Computed values

[PBEsol] GdLuTi4Ir4 in Cmmm: density of states within about 0.4 eV of the Fermi level = 0.919 states/eV per atom, spin polarisation near the Fermi level = -6.18 %, shear modulus (Hill average) = 35.96 GPa, Young's modulus (Hill average) = 100.3 GPa, highest zone-centre vibration of the computed cell = 348.6 cm⁻¹, largest spin moment on one atom = 7.101 μB
[PBEsol] 211 MAX phase Nb2AlC, point defect Cr_{Nb}, substituted fraction x = 1/16: density of states within about 0.4 eV of the Fermi level = 0.403 states/eV per atom
[PBEsol] Hf6PtSe2 in P31m: density of states within about 0.4 eV of the Fermi level = 0.565 states/eV per atom
[r2SCAN+D3(BJ)-ATM] TaNb4Cu4Si4 in I4/m: density of states within about 0.4 eV of the Fermi level = 0.300 states/eV per atom
[HSE06] YRu2BP in Cmcm: density of states within about 0.4 eV of the Fermi level = 0.375 states/eV per atom
[r2SCAN+rVV10] Li2ScMnS4 in P2/m, point defect Ti_{Sc}, substituted fraction x = 1/4: density of states within about 0.4 eV of the Fermi level = 0.198 states/eV per atom, spin polarisation near the Fermi level = 99.04 %, net spin moment of the cell = 17 μB, largest spin moment on one atom = 4.032 μB
[HSE06] HfZr2MoN4 in P3m1, point defect Ti_{Hf}, substituted fraction x = 1/4: density of states within about 0.4 eV of the Fermi level = 0.393 states/eV per atom
[MS1] Nb2MnFe2Al in Cmcm: density of states within about 0.4 eV of the Fermi level = 0.725 states/eV per atom, spin polarisation near the Fermi level = 17.04 %, largest spin moment on one atom = 2.146 μB